{"formula": "Cu2In2STe2Se", "sg": "P1", "xc": "SCAN", "remark": "doubtful: it includes the strain energy of another functional's geometry", "ΔE_mix vs. C2 Cu2In2SSe3 and C2 Cu2In2STe3 [meV atom⁻¹]": 3.437}